Simulation summary

[rev-vdW-DF2//r2SCAN+rVV10] amorphous Al2O3 with 7.2 OH per nm², carrying the product of O-H* + Ru(C6H6)(chd) → O-Ru(C6H6)(chd·H)*, reaction Ru(C6H6)(chd·H)* + H2 → RuH(C6H6)* + chd·H2, 1.11 nm² cell (remark: not checked against measurements; one patch of a glass that a learned potential made; the slab has a lower form): reaction energy (from the separated reactants to the adsorbed products) = 0.54 eV, reaction energy (from the separated reactants to the separated products) = 1.51 eV, desorption energy of the gaseous product = 0.97 eV
[transition-state theory on rev-vdW-DF2//r2SCAN+rVV10] clean TiN(100), reaction [CHO2]* + Mo(CO)6 → [CHO2]Mo(CO)5* + CO at a full inhibitor layer of HCOOH (bound by HCOOH → CHO2* + ½ H2; 5.6 per nm²), 1.78 nm² cell, gas at 10 Pa (remark: not checked against measurements; from a constrained structure, not a true saddle; its electronic state is in doubt; with estimated vibrations): log10 of the net rate per site in s⁻¹, ignoring competing reactions (150 °C) = -21.7, log10 of the net rate per site in s⁻¹, ignoring competing reactions (250 °C) = -17.9, log10 of the net rate per site in s⁻¹, ignoring competing reactions (350 °C) = -15.3
[RPBE//r2SCAN+rVV10] bare W(110) slab, reaction CHO2* + H2 → HCOOH + H* at a full inhibitor layer of HCOOH (bound by HCOOH → CHO2* + ½ H2; 7.4 per nm²), 1.48 nm² cell (remark: r2SCAN+rVV10 missed its lab check on layers' densities and losses; a higher saddle may lie on the way): activation barrier (from the adsorbed state) = 0.95 eV, transition-state energy (relative to the separated reactants) = 0.98 eV
[transition-state theory on r2SCAN+rVV10] bare Cu(100), MoCl5 adsorbed on a full inhibitor layer of (dimethylamino)trimethylsilane (bound by SiMe3(NMe2) → SiC5H14N* + ½ H2; 2.0 per nm²), 1.01 nm² cell (remark: not checked against measurements; the adsorbed precursor is ionized, so this holds only at about one per cell; with estimated vibrations): Arrhenius activation energy of molecular desorption (400 °C) = 1.96 eV, log10 of the prefactor of molecular desorption in s⁻¹ (400 °C) = 16.8, log10 of the rate constant of molecular desorption in s⁻¹ (250 °C) = -2.1, log10 of the rate constant of molecular desorption in s⁻¹ (400 °C) = 2.2, log10 of the rate constant of molecular desorption in s⁻¹ (550 °C) = 4.8
[transition-state theory on rev-vdW-DF2//r2SCAN+rVV10] bare Mo(110) slab, MoCl5 adsorbed on a full inhibitor layer of phenylphosphonic acid (bound by PhPO3H2 → PC6H6O3* + ½ H2; 2.0 per nm²), less one molecule per cell,, 1.54 nm² cell, gas at 10 Pa (remark: not checked against measurements; its electronic state is in doubt; with estimated vibrations): log10 of the equilibrium fractional coverage by the intact molecule, ignoring reactions (400 °C) = 0.0
[transition-state theory on r2SCAN+rVV10] Si(100)-(2×1), with one Cl on each dimer atom, MoCl5 adsorbed, 1.18 nm² cell, gas at 10 Pa (remark: not checked against measurements): log10 of the equilibrium fractional coverage by the intact molecule, ignoring reactions (250 °C) = -9.6
[transition-state theory on rev-vdW-DF2//r2SCAN+rVV10] clean (001) surface of C54-TiSi2, H2O adsorbed on a full inhibitor layer of acetylacetone (enol) (bound by Hacac → C5H7O2* + H*; 2.6 per nm²), 1.57 nm² cell (remark: r2SCAN+rVV10 missed its lab check on layers' densities and losses; includes a rearrangement of the surface; the slab has a lower form): log10 of the rate constant of molecular desorption in s⁻¹ (150 °C) = 12.2
[transition-state theory on rev-vdW-DF2//r2SCAN+rVV10] methylated amorphous SiO2 (a model of SiOCH), with 2.8 Si-CH3 and 1.4 OH per nm², carrying the product of O-H* + Ru(EtCp)(NC4H4) → O-Ru(EtCp)* + pyrrole, reaction Ru(EtCp)* + H2 → RuH* + EtCpH, 1.45 nm² cell, gas at 10 Pa (remark: not checked against measurements; from a constrained structure, not a true saddle; one patch of a glass that a learned potential made; the adsorbed and transition states count from slightly different forms of the surface; the reference surface relaxed to a lower form; the slab may have a lower form; with estimated vibrations): log10 of the net rate per site in s⁻¹, ignoring competing reactions (150 °C) = -32.8, log10 of the net rate per site in s⁻¹, ignoring competing reactions (250 °C) = -24.9, log10 of the net rate per site in s⁻¹, ignoring competing reactions (350 °C) = -19.6, log10 of the net rate per site in s⁻¹, ignoring competing reactions (450 °C) = -15.8